## c-Zr3N4 in I-43d
r2SCAN results
remark: signs depend on the cell's orientation
Pockels coefficient (r41): 1.21 pm/V

## MoO2Br2 in Cc, holes
r²SCAN+SOC results
remark: The undoped crystal's own electrons and holes change the coefficient by 10 μV/K or more up to 10¹⁸ per cm³ at 900 K, and the second set's often at heavier doping and lower temperature too. Those values hang on the gap, and on giving electrons and holes the same relaxation time. r2SCAN usually makes a gap too narrow. HSE06 gives these bands a gap of 1.98 eV
Seebeck coefficient at 900 K (doping 1e+18 per cm³): 752 μV/K
Seebeck coefficient at 900 K (doping 1e+19 per cm³): 566 μV/K
Seebeck coefficient at 900 K (doping 1e+20 per cm³): 369 μV/K
Seebeck coefficient at 900 K (doping 1e+21 per cm³): 180 μV/K

## CdBeTe2 in Pmn21, no. 31
r²SCAN+rVV10 and r²SCAN results
remark: signs depend on the cell's orientation
piezoelectric strain coefficient (d15): 1.5 pC/N
piezoelectric strain coefficient (d24): 2.1 pC/N
piezoelectric strain coefficient (d31): -0.1 pC/N
piezoelectric strain coefficient (d32): -0.4 pC/N
piezoelectric strain coefficient (d33): -0.4 pC/N

## La3YSc4O12 in Pm, no. 6
r2SCAN results
highest polar longitudinal frequency: 669 cm-1